First-principles data

| crystal | symmetry | case | functional | remark | result |
|---|---|---|---|---|---|
| Al₅PtRu₅Nb | #119 | - | PBEsol | - | density of states within about 0.4 eV of the Fermi energy 0.415 states/eV per atom; GH 119.5 GPa; aggregate Young's modulus Y (VRH) 305.2 GPa; c11 386.8 GPa; c12 141.9 GPa; c13 153.1 GPa |
| GeSSe | #3 | - | rev-vdW-DF2 | doubtful: it relaxed to a cell whose proportions differ from the given one's by over 8%; without LO-TO splitting | highest-frequency Γ mode without LO–TO splitting 393 cm⁻¹ |
| AlIn₅Sb₃As₃ | #156 | - | r²SCAN | - | GH 25.91 GPa; aggregate Young's modulus Y (VRH) 66.55 GPa; c11 90.26 GPa; c12 35.16 GPa; c13 28.34 GPa; c33 98.67 GPa |
| PbAs | #164 | - | r²SCAN | - | calculated energy band gap 0.00 eV |
| Mn2Co4AlGe | P4/mmm | - | r2SCAN+SOC | - | magnetic moment 1.14 Bohr magnetons per atom |
| Al₂Mo₅C₂N | #166 | - | PBEsol | - | density of states within about 0.2 eV of the Fermi energy 0.742 states/eV per atom |
| Sn2Ge5Te7 | R-3m | -2% uniaxial strain along [0001] | PET-OMAD-S (machine-learned potential) | - | energy difference ΔE with respect to the unstrained lattice 1.481 meV atom⁻¹; uniaxial stress (tension positive) -0.839 GPa |
| Bi₂GaSr | #123 | - | WC | - | density of states within about 0.2 eV of the Fermi energy 0.376 states/eV per atom; Fermi velocity averaged over the Fermi surface 8.422 10⁵ m/s |
| AuPdSb₂ | #164 | - | PBEsol | - | average volume per atom 21.7 Å^3/atom |
| Zn₃AuCd₂ | #166 | - | r²SCAN | - | average volume per atom 17.1 Å^3/atom |
| Zr₆Ga₂SO | #225 | - | SevenNet-0 (machine-learned potential) | - | average volume per atom 19.6 Å^3/atom |
| alpha-carbon monoxide | - | - | rev-vdW-DF2 | - | formation energy -0.38 eV per atom |